Calculated properties

Task: estimate the r²SCAN result for Lu2Ti4O11 (space group C2/c).
Answer: oxygen 2p occupation number per atom 4.9 and VBM-referenced center of mass of the occupied O 2p partial DOS -2.00 eV

Q: What does r²SCAN+rVV10 give for AgCd2InS4 (space group Cm)?
A: The hole effective mass along the b axis is 0.33 m_0, the hole effective mass along [001] is 3.0 m_0 and the hole effective mass along a* is 27 m_0.

Q: What does r²SCAN give for Li2CdP4O12 (space group Pnma)?
A: The average Bader volume of Li is 3.5 Å³, the average Bader volume of Cd is 14.2 Å³, the average Bader volume of P is 2.9 Å³ and the average Bader volume of O is 16.2 Å³.

Q: What does r²SCAN give for Ag3RhCl6 (space group P21/c)?
A: The Bader partial charge averaged over Ag sites is 0.65 e, the Bader partial charge averaged over Rh sites is 1.01 e and the Bader partial charge averaged over Cl sites is -0.49 e.